Simulation summary

1. α-cristobalite SiO₂(101) surface with 4.9 single silanol groups per nm², band of the torsion of OH bonded to Si (the higher in wavenumber of 2 such; one mode per cell) at the reacting site after the step O-H* + SiPh(OMe)3 → O-SiPh(OMe)2* + MeOH, 1.6 nm² supercell: PBEsol (remark: such values missed their lab check in r2SCAN+rVV10; the product may have lower forms) vibrational frequency in the harmonic approximation 897 cm⁻¹
2. silicon (space group Fd3̄m), (100) cleavage with As replacing Si atoms at the fracture plane, As areal density 1.69 nm⁻², i.e. 1 per 4 in-plane primitive cells, uncharged cell, interlayer spacing 1.36 Å at the cut: r2SCAN (remark: not checked against measurements) change in relaxed ideal work of fracture per As atom (energy at the new surface minus that in the bulk, negative if embrittling) -1.68 eV, relative change in relaxed work of separation with respect to the pure crystal -15.5 %, Griffith work of fracture after relaxation (both fracture surfaces together) 2.47 J/m²
3. (110) surface of germanium with every outermost atom terminated by a single hydrogen atom, etch step (*Ge)(*GeH)2GeH + HCl(g) → (*Ge)(*GeH)2GeCl + H2(g) (HCl replacing H), 1.36 nm² supercell: transition-state theory on HSE06-D3(BJ)//r²SCAN+rVV10 with a ωB97M-V cluster correction (remark: r2SCAN+rVV10 missed its lab check on barriers) log10 of the reaction rate per free site in s⁻¹ from the gas phase at 1 Torr and 25 °C -20.0, log10 of the reaction rate per free site in s⁻¹ from the gas phase at 1 Torr and 250 °C -9.9, log10 of the reaction rate per free site in s⁻¹ from the gas phase at 1 Torr and 600 °C -4.5, log10 of the forward rate constant (s⁻¹) at 25 °C, starting from the adsorbed reactant -13.0
4. iridium (space group Fm3̄m), Cu substituting for Ir at an intrinsic stacking fault (ISF) on (111): r2SCAN (remark: not checked against measurements) E_seg at the site nearest the fault plane, negative for binding -0.300 eV